Calculated properties

Pb3ZnSeTe3 (Cm) | PBEsol (remark: doubtful) | direction-averaged hole mass mh (harmonic mean): 0.265 m0